Computed values

With HSE06 with r2SCAN's spin-orbit shift, we obtain for MoS2 on Bi2Te2Se a calculated upper sheet's gap of 2.07 eV.